DFT results

Q: What does mBJ give for ordered InGa₀.₅Al₀.₅O₃ (space group R3, rhombohedral) (+2% uniaxial strain along [0001], other dimensions held)?
A: The electron effective mass m* is 0.32 m_0.

Q: What does r2SCAN+D3(BJ) give for MgCd2SnO4 (space group Amm2) (-1% uniaxial strain along [010])?
A: The electron effective mass m* is 0.37 m_0.

Q: What does DFT (LDA) give for α-AsS (+5.4% shear strain between [010] and [001])?
A: The electron effective mass m* is 0.79 m_0.

Task: estimate the GLLB-SC result for ordered W₀.₇₅Mo₀.₂₅Se₁.₅Te₀.₅ (space group P3m1, trigonal).
Answer: electron effective mass m* 0.55 m_0

Task: estimate the vdW-DF-C09 result for ordered Ga₀.₇₅Al₀.₂₅N (space group Pm, monoclinic) (+2.4% uniaxial strain along [010]).
Answer: electron effective mass m* 0.20 m_0

Task: estimate the PBE+D3(BJ) result for ZnSn₃O₄ (space group P4mm, tetragonal).
Answer: electron effective mass m* 0.49 m_0

Task: estimate the GLLB-SC result for a sheet of SnSSe (+2.4% uniaxial strain along a shortest lattice vector, other dimensions held).
Answer: electron effective mass m* 0.37 m_0

Task: estimate the DFT-PBEsol result for KLaHf2O6 (space group I-42m) (remark: doubtful).
Answer: electron effective mass m* 1.71 m_0

Q: What does DFT-PBE give for beta-SiC (+1% biaxial strain in the (001) plane)?
A: The electron effective mass m* is 0.30 m_0.
Experiment gives unstrained SiC (3C, F-43m) an electron mass of 0.32 m_e (conductivity).

Q: What does DFT-PBEsol give for tetragonal HfO₂ (+4.5% biaxial strain in the (001) plane)?
A: The electron effective mass m* is 0.69 m_0.

Q: What does DFT (LDA) give for ordered Ba₀.₅Sr₀.₅Hf₀.₅Zr₀.₅O₃ (space group P2/m, monoclinic) (at 6 GPa)?
A: The electron effective mass m* is 0.48 m_0.

Q: What does DFT-PBE give for GaB₂AsSb₂ (space group Imm2, orthorhombic)?
A: The electron effective mass m* is 0.30 m_0.